First-principles data

Sr2Ag2NiO2Se2 (space group I4/mmm), (100) surface, 5.9 Å film by r²SCAN (remark: doubtful: the cell's symmetry or starting geometry may have kept it from a lower structure) => E$_{surf}$ 1.05 J/m²
(001) CaLaSi$_{2}$ surface (space group Cmcm), film thickness 13.1 Å by GAM (remark: doubtful: it includes the strain energy of another functional's geometry) => E$_{surf}$ 0.92 J/m²
HfZrAg (space group I4mm), (110) surface, 11.3 Å film by r²SCAN => E$_{surf}$ 1.95 J/m²
(10-10) Nb$_{4}$V$_{2}$C$_{3}$ surface (space group P31m), film thickness 18.2 Å by r²SCAN+rVV10 => E$_{surf}$ 3.48 J/m²
(001) Au$_{5}$Ag$_{2}$ surface (space group C2/c), film thickness 7.5 Å by PET-MAD-S 1.6 (machine-learned potential) => E$_{surf}$ 1.02 J/m²
LiBC (space group P63/mmc), (11-20) surface, 5.5 Å film by r²SCAN => E$_{surf}$ 2.84 J/m²
(010) LiVTiSe$_{4}$ surface (space group Cm), film thickness 3.5 Å by MACE-MPA-0 (machine-learned potential) => E$_{surf}$ 0.24 J/m²
(001) Pd$_{3}$AsSe surface (space group C2/m), film thickness 6.4 Å by PET-OMAD-S (machine-learned potential) => E$_{surf}$ 0.27 J/m²
(111) Ni surface (space group Fm-3m), film thickness 8.0 Å by GGA-PBEsol => E$_{surf}$ 2.30 J/m² [experimental value: Ni (Fm-3m): mean surface energy 1.94 J/m² (at melting point, in vacuum, zero creep)]
(11-20) HfZr$_{2}$MoC$_{4}$ surface (space group R3m), film thickness 6.5 Å by MACE-MPA-0 (machine-learned potential) => E$_{surf}$ 2.72 J/m²
(001) Zr$_{3}$Zn$_{4}$In$_{2}$ surface (space group C2/m), film thickness 14.7 Å by HSE (remark: doubtful: it includes the strain energy of another functional's geometry) => E$_{surf}$ 1.38 J/m²
(010) Ca$_{2}$SnSe$_{4}$ surface (space group Pbam), film thickness 5.8 Å by HSEsol (remark: doubtful: it includes the strain energy of another functional's geometry) => E$_{surf}$ 0.65 J/m²
(101) Rh$_{2}$AgZn$_{3}$ surface (space group P4/mmm), film thickness 11.5 Å by WC (remark: doubtful: it includes the strain energy of another functional's geometry) => E$_{surf}$ 2.13 J/m²
(110) Al$_{2}$CO surface (space group I-42d), film thickness 4.7 Å by SevenNet-l3i5+D3(BJ) (machine-learned potential) => E$_{surf}$ 2.14 J/m²
(110) BaSr$_{3}$Pd surface (space group Cmc2$_{1}$), film thickness 7.4 Å by GGA-PBEsol => E$_{surf}$ 0.53 J/m²
(100) LaFe$_{2}$PN surface (space group Cmcm), film thickness 7.5 Å by HSE (remark: doubtful: it includes the strain energy of another functional's geometry) => E$_{surf}$ 1.58 J/m²
Ca2Pd6Ga (space group C2/m), (001) surface, 5.9 Å film by GGA-PBEsol => E$_{surf}$ 1.10 J/m²
(101) CuAl$_{5}$ surface (space group P4/mmm), film thickness 8.2 Å by LDA (remark: doubtful: it includes the strain energy of another functional's geometry) => E$_{surf}$ 1.19 J/m²
MgZn3Se3Te (space group R3m), (11-20) surface, 10.3 Å film by r²SCAN => E$_{surf}$ 0.38 J/m²
(110) Hf$_{2}$InB$_{2}$ surface (space group Cmmm), film thickness 12.1 Å by MS0 (remark: doubtful: it includes the strain energy of another functional's geometry) => E$_{surf}$ 2.30 J/m²
WMnFeAl (space group F-43m), (110) surface, 6.2 Å film by SOGGA (remark: doubtful: it includes the strain energy of another functional's geometry) => E$_{surf}$ 3.22 J/m²
(001) SrScAgTe$_{3}$ surface (space group P2$_{1}$/m), film thickness 9.5 Å by r²SCAN => E$_{surf}$ 0.28 J/m²
(100) Mg$_{4}$PtCu surface (space group I422), film thickness 6.4 Å by HSE12s (remark: doubtful: it includes the strain energy of another functional's geometry) => E$_{surf}$ 1.11 J/m²
(110) Pd$_{4}$Cu surface (space group I4/mmm), film thickness 3.9 Å by GGA-PBEsol => E$_{surf}$ 1.94 J/m²